Simulation summary

Task: estimate the r2SCAN result for the (0001) surface of TaPt2 intermetallic in P-3m1.
Answer: surface energy γ 1.47 J/m^2

Task: estimate the r2SCAN result for CsTa12W14Sb4 in P4/mmm.
Answer: weighted surface energy of the Wulff shape 0.60 J/m^2, Wulff area fraction of the main facet family 80 %, ECS flatness 8.07, elongation of the equilibrium crystal habit 1 and formation energy ΔEf for a 5 nm crystallite 0.052 eV atom⁻¹